Calculated properties

amorphous 1:3:2 indium-gallium-zinc oxide, Zn atom (with a share of the trapped electrons; neighbours O at 1.97 and 2.02 Å; nearest metal In at 2.72 Å; 1.66 Å from the defect) at an O vacancy (charge 0; the missing O was bonded to 1 In, 1 Ga and 1 Zn; nearest metals Zn at 1.7 Å, In at 2.0 Å, Ga at 2.6 Å, Zn at 3.2 Å and Ga at 3.6 Å) by DFT-r2SCAN (remark: such values missed their lab check; a learned potential made the glass) => quadrupole coupling C_Q of ⁶⁷Zn 36.5 MHz, field-gradient asymmetry η 0.36
ZrCl4 adsorbed on Si(111)-(1×1)-H with monolayer H termination of the top Si atoms, not dissociated, surface concentration 0.87E14 cm-2 by RPA@PBEsol//r2SCAN+rVV10 (remark: not checked against measurements) => adsorption energy (negative if bound) -0.31 eV
Ru(0001) slab with an ordered (2×2) overlayer of O adatoms in threefold hcp positions (¼ monolayer), Cl atom (bonded to 3 Ru of the surface) of reacted SiMe3Cl (split into C3H9Si (on O) and Cl (on Ru)), adsorbed at an areal density of 0.99/nm² by RPBE ΔSCF on r2SCAN+rVV10 geometries (remark: its lab check passed, but had no case like this; other products may be lower) => core-level Cl 2p3/2 binding energy (from the Fermi level, calibrated to one measured line) 198.62 eV
gaseous Co(C7H10N2)2(C8H5F3NO)2 (C7H10N2 has SMILES CN(C)c1ccncc1, C8H5F3NO has SMILES [O-]C(=Cc1ccccn1)C(F)(F)F), from the crystal with space group P-1, 1 formula unit per primitive cell by r2SCAN on an unrelaxed geometry taken from a crystal => energy of the S = 1/2 state relative to the S = 3/2 state 34 kJ/mol, energy of the S = 5/2 state relative to the S = 3/2 state 233 kJ/mol
amorphous InGaZnO4 (cooled at 270 K/ps), Zn atom (bonded to 4 O at 1.92 to 2.09 Å), defect-free, quenched sample 2 by LAK on r2SCAN geometries (remark: such values missed their lab check; a learned potential made the glass; the sign means little, as η is near 1) => quadrupole coupling C_Q of ⁶⁷Zn 23.7 MHz
amorphous SiO2 surface with an OH density of 4.1 nm⁻², reaction O-[C4H12NSi]* + Hf(MeCp)2Me(OMe) → O-Hf(MeCp)2(OMe)* + [C4H12NSi]Me (Hf(MeCp)2Me(OMe) = methoxo(methyl)bis(methylcyclopentadienyl)hafnium) at a full inhibitor layer of bis(dimethylamino)dimethylsilane (bound by SiMe2(NMe2)2 + H* → SiC4H12N* + C2H7N; 2.1 per nm²), less one molecule per cell,, cell footprint 1.45 nm², gas pressure set to 10 Pa by transition-state theory on optB88-vdW//r2SCAN+rVV10 (remark: not checked against measurements; a higher saddle may lie on the way; from a constrained structure, not a true saddle; one patch of a glass that a learned potential made; the reference layer relaxed to a lower form; the slab has a lower form; with estimated vibrations) => log10 of the rate constant of the reaction from the adsorbed state in s⁻¹ (250 °C) -18.0
amorphous HfO2 surface with an OH density of 6.7 nm⁻², MoO2Cl2 adsorbed on a full inhibitor layer of acetic acid (bound by AcOH + OH* → C2H3O2* + H2O; 6.7 per nm²), lateral cell area: 1.19 nm² by optB88-vdW//r2SCAN+rVV10 (remark: not checked against measurements; one patch of a glass that a learned potential made) => molecular adsorption energy (negative if bound) -1.08 eV
C6H6_ad + O_ad → cyclo[CCHCHCHCHCH]_ad + OH_ad on Mo(321) by rev-vdW-DF2 (remark: not checked against measurements) => reaction energy (each species adsorbed separately) 0.59 eV
MgO, interstitial B (B_i), [defect] = 1×10²⁰ cm⁻³, q = +3, ignoring scattering from mobile carriers by HSE06 (partly with r2SCAN force constants) + T-matrix and Boltzmann transport (remark: the same calculation in r2SCAN missed its lab check on dopants that give free carriers; the defect's scattering is probably a little low) => lattice thermal conductivity at 200 K 51.7 W/(m K), lattice thermal conductivity at 400 K 28.4 W/(m K), lattice thermal conductivity at 600 K 19.6 W/(m K)
reaction GaBr3(C2H4)(g) → GaBr3(g) + C2H4(g) by CCSD(T)//ωB97X-D3(BJ) (remark: not checked against measurements) => bond dissociation energy at 0 K 0.37 eV
zinc-blende InP (F-43m), Pb on In's site, charge +1, no free-carrier scattering, 1e20 defects/cm³ by r2SCAN + T-matrix and Boltzmann transport (remark: this method missed its lab check on dopants that give free carriers; the defect's scattering is probably a little low) => mean phonon-defect scattering rate from the force-constant change alone (0.5 THz) 0.0026 ns⁻¹, mean phonon-defect scattering rate from the force-constant change alone (1 THz) 0.060 ns⁻¹, mean phonon-defect scattering rate from the force-constant change alone (1.5 THz) 0.89 ns⁻¹, mean phonon-defect scattering rate from the force-constant change alone (2 THz) 12 ns⁻¹, mean phonon-defect scattering rate from the force-constant change alone (3 THz) 4.9 ns⁻¹
clean CoSi2(111) surface with Si–Co–Si trilayer termination, Si atom (bonded to 2 H and 2 I) of intact adsorbed SiH2I2, adsorbed at an areal density of 0.91/nm² by r2SCAN ΔSCF on r2SCAN+rVV10 geometries (remark: its lab check passed, but had no case like this; at best metastable, as a reacted form is lower) => core-level Si 2p3/2 binding energy (from the Fermi level, calibrated to one measured line) 101.03 eV, core-level Si 2p3/2 binding-energy shift (relative to the substrate's own line) 1.65 eV, initial-state part of the Si 2p3/2 shift (relative to the substrate's own line) 1.34 eV, final-state (screening) part of the Si 2p3/2 shift (relative to the substrate's own line) 0.31 eV
amorphous In-Ga oxide (In:Ga = 2:1), Ga atom (bonded to 5 O; 3.15 Å from the defect) at an O vacancy (charge +2; the missing O was bonded to 3 In and 1 Ga; nearest metals In at 2.1 Å, Ga at 2.1 Å, In at 2.4 Å, In at 2.7 Å and Ga at 3.1 Å) by HSE06 on r2SCAN geometries (remark: such values missed their lab check; a learned potential made the glass) => quadrupole coupling C_Q of ⁷¹Ga -23.4 MHz
Al-doped rutile TiO2 with 2 Al replacing Ti and 1 O vacancy per 16 formula units, (110) film with 50% of its lattice mismatch to RuO2 taken up as strain, most stable arrangement identified, monoclinic Cm, axes as in ideal rutile, taking a ≤ b by PBEsol on r2SCAN+rVV10 geometries (remark: not checked against measurements; the rutile cell can't hold a distortion that may lower it; for one orientation of the dopants) => mean Born effective charge of Al along a 3.95 e, mean Born effective charge of Al along b 3.95 e, mean Born effective charge of Al along c 3.49 e, mean Born effective charge of Ti along a 5.56 e, mean Born effective charge of Ti along b 5.56 e, mean Born effective charge of Ti along c 6.81 e
one Ru atom on free-standing monolayer 1H-WSe2 with a vacancy of one W and three of its Se neighbours (cut from the upper face) by rev-vdW-DF2 on r2SCAN+rVV10 geometries (remark: not checked against measurements; assumes that the spin changes freely; leaving the opening costs more) => barrier to pass through the sheet from where it lands (from above) 1.18 eV, barrier to pass through the sheet from where it lands (from below) 1.18 eV
antipolar Pbca ZrO2 doped with 12.5 cat.% Ge that successively fills adjacent cation planes perpendicular to the b axis of the polar phase, supercell of Zr28Ge4O64, σij = 0 for all components by DFT-r2SCAN (remark: not checked against measurements; the monoclinic phase is strongly distorted) => energy relative to the monoclinic phase 95.6 meV per formula unit
elementary step Ti(N(CH3)2)2Cl2* + Al(CH3)2* → Ti(N(CH3)2)2Cl* + Al(CH3)2Cl* over the Al-terminated (110) surface of Al3Ti by optB88-vdW//rev-vdW-DF2 (remark: the same calculation in rev-vdW-DF2 missed its lab check; further bonds break past the saddle) => activation barrier from the separately adsorbed reactants 0.62 eV
random bcc Mo0.5Nb0.5 at a shear displacement of b/2 on the (110) plane (b = 1/2[1-11]), no segregation by DFT-r2SCAN (remark: rough) => expansion normal to the fault 0.23 Å
rearranged form of bare C54-TiSi2(001), lateral cell area of 1.57 nm² by rev-vdW-DF2//r2SCAN+rVV10 => work function 4.58 eV
freestanding (001)-oriented brookite (Pbca) TiO2 film 5 cation layers thick, Miller indices referred to a 9.2 × 5.4 × 5.1 Å cell, clean surface by r2SCAN+rVV10 (remark: not checked against measurements) => polar displacement of the cations relative to the anions in the film's middle (in-plane magnitude) 0.053 Å, polar displacement of the cations relative to the anions in the film's middle (out-of-plane magnitude) 0.000 Å
bare α-Al2O3(0001), etch step *OH + *OH → *O + H2O(g) (H2O forming from OH and a neighbouring OH; once the site has reacted with 2 HCl), 1.37 nm² cell by transition-state theory on HSE06-D3(BJ)//r2SCAN+rVV10 (remark: not checked against measurements; the initial surface may have a lower form; the products lie above the transition state) => log10 of the rate constant of crossing the barrier in s⁻¹ (25 °C) -11.6, log10 of the rate constant of crossing the barrier in s⁻¹ (250 °C) -0.7, log10 of the rate constant of crossing the barrier in s⁻¹ (600 °C) 5.1
a-In-Ga-O (cation ratio In:Ga = 3:1), O atom (bonded to 4 In; 2.92 Å from the defect) (the higher in shift of 2 such) at an O vacancy holding two H (charge +2; as one H on metal and a hydroxyl; the missing O was bonded to 3 In; nearest metals In at 1.8 Å, In at 2.2 Å, In at 2.3 Å, In at 3.7 Å and In at 3.7 Å) by DFT-r2SCAN (remark: not checked against measurements; a learned potential made the glass; without the cell's charged background, about 0.2 eV higher per unit of positive charge; with the core hole its sign may differ) => initial-state O 1s binding-energy shift (relative to its element's mean in the defect-free film) 0.18 eV, initial-state O 1s binding-energy shift (relative to the same atom without the defect) 0.27 eV
Ir(111), with a quarter layer of O in fcc hollows (2×2), C atom (bonded to 3 H and N; one of 8 alike) of intact adsorbed Sn(NMe2)4, coverage 0.98 per nm² by RPBE ΔSCF on r2SCAN+rVV10 geometries (remark: not checked against measurements; partly dissociated, with a bond stretched by over 18%) => core-level C 1s binding-energy shift (relative to C bonded to 3 H and N in gaseous Sn(NMe2)4, after adding the adsorbate-free surface's work function) -1.09 eV
La-doped, O-deficient tetragonal ZrO2 (P42/nmc) with La on 12.5% of cation sites and compensating vacancies on 3.12% of O sites, cell and ions relaxed to zero stress, single Zr28La4O62 SQS cell by DFT-r2SCAN (remark: the same calculation in r2SCAN+rVV10 missed its lab check; the tetragonal cell is distorted, and is tetragonal only on average) => mean static permittivity (at fixed strain) 43.1, lowest principal static permittivity (at fixed strain) 25.9, middle principal static permittivity (at fixed strain) 41.4, highest principal static permittivity (at fixed strain) 62.2